We ran DFT (r2SCAN) on a boron interstitial in tantalum nitride (space group P-62m, No. 189) (kick-out geometry (lowest energy), B in the N site with the ejected N nearby, 1 N neighbours of B, host N moved off lattice positions) and found that its lowest of the three local vibrational mode energies of B (host atoms fixed) is 71 meV, its energy quantum of the second-highest of the three localised boron vibrations with the host held fixed is 95 meV and its vibrational quantum hν of B in a rigid host (stiffest of three modes) is 102 meV.
When one boron atom captured by a single vacancy in tantalum (space group Im-3m, No. 229) (B in 9-fold Ta coordination) is calculated with DFT (r2SCAN), the lowest of the three local vibrational mode energies of B (host atoms fixed) is 20 meV, the energy quantum of the second-highest of the three localised boron vibrations with the host held fixed is 33 meV and the vibrational quantum hν of B in a rigid host (stiffest of three modes) is 33 meV.
When one boron atom captured by a single vacancy in tungsten (space group Pm-3n, No. 223) (most stable of the nonequivalent W vacancy sites, B neighboring 8 W) is calculated with DFT (r2SCAN), the lowest of the three local vibrational mode energies of B (host atoms fixed) is 31 meV, the energy quantum of the second-highest of the three localised boron vibrations with the host held fixed is 47 meV and the vibrational quantum hν of B in a rigid host (stiffest of three modes) is 58 meV.